| compound | space group | system | functional | result |
|---|---|---|---|---|
| Zn4Mg4Se7Te | P3m1, no. 156 | - | DFT-PBEsol | formation energy from the elements -0.86 eV per atom |
| ordered GaAs0.5Sb0.5 | Fdd2, no. 43 | I-4 ordered phase | DFT (r2SCAN) | mean atomic volume 25.6 Å³/atom |